First-principles data

Within r2SCAN+rVV10, Mg3VO4 [Cmmm] is found to have a largest spin moment on one atom of 2.300 μB.